| formula | space group | system | method | result |
|---|---|---|---|---|
| OsGe | P213 | - | HSEsol | computed VBM–CBM gap 0.94 eV |
| Ti3V2C5 | C2/m | point defect Va_V[0], relative to the pure elements, supercell of 30 atoms | DFT (r2SCAN) | formation energy 6.74 eV |
| Cs2IrOCl5 | Cmcm | (001) surface plane, slab thickness = 17.3 Å | HISS | conduction band minimum below the vacuum level 4.50 eV |
| Y3RuAu2 | P4/mmm | point defect Au_Y[0] (8-fold site), supercell of 24 atoms | DFT (PBEsol) | electronic density of states near the Fermi level (within about 0.4 eV) 0.543 states/eV per atom |
| Sr2Cu3O5 | Cmmm | - | PBEsol+DMFT | largest screened d-shell local moment in the paramagnetic phase 0.347 Bohr magnetons; largest instantaneous d-electron local moment 0.908 Bohr magnetons; quasiparticle mass enhancement 3.153 |
| CsNa2Bi | R-3m | neutral Cs vacancy, 32-atom cell, from the pure elements | DFT (r2SCAN) | formation energy 1.54 eV |
| ScPdNiSi3 | C2/m | - | HSEsol | electronic density of states near the Fermi level (within about 0.4 eV) 0.297 states/eV per atom |
| ZrNiAuAl | P-3m1 | (10-10) surface plane, slab thickness = 7.4 Å | DFT (PBEsol) | surface energy 2.21 J/m² |